{"formula": "H-terminated Si(100)-(2×1) (one H per dimer atom) after addition of 5.1 HCl per nm²", "case": "recoil ejection of H from the surface, momentum imparted along the outward normal to H lying 1.55 Å below the uppermost atom and held to the surface by 1 H-Si bond, 1.18 nm² surface cell at 0 K", "xc": "r2SCAN molecular dynamics", "remark": "not checked against measurements", "est. post-escape outward K.E. of H (recoil energy 4.123 eV) [eV]": 0.02, "est. post-escape outward K.E. of H (recoil energy 4.35 eV) [eV]": 0.15, "est. post-escape outward K.E. of H (recoil energy 5.628 eV) [eV]": 1.55}
{"formula": "hydroxylated monoclinic ZrO2(001), with 7.5 bridging OH per nm²", "case": "recoil ejection of H from the surface, kick along the outward normal to the H atom, which has 1 H-O bond to the surface and is outermost, 1.07 nm² cell at 0 K", "xc": "r2SCAN molecular dynamics", "remark": "not checked against measurements", "est. post-escape outward K.E. of H (recoil energy 6.695 eV) [eV]": 0.42, "est. post-escape outward K.E. of H (recoil energy 7.472 eV) [eV]": 1.58}